[r2SCAN+rVV10] otherwise H-terminated Si(001)-(2×1), reaction BH3(g) → BH2* + H* (dissociative adsorption) at the two atoms of one dimer (bare Si and bare Si), 2.36 nm² supercell: zero-point correction to the reaction energy (from the separated reactants to the product) = 0.07 eV